| compound | space group | functional | result |
|---|---|---|---|
| rhombohedral SrLi4As2 | R-3m | HSE06 | computed VBM–CBM gap 1.48 eV |
| cubic TlPdLi2 | F-43m | r2SCAN | ΔE_f -0.39 eV per atom |
| tetragonal Zr2YSi2 | I4/mmm | r2SCAN | magnetic moment per atom 0.00 μ_B/atom |
| rhombohedral Ti2ZnMgO6 | R3 | an optimally tuned hybrid with spin-orbit coupling | computed VBM–CBM gap 5.51 eV |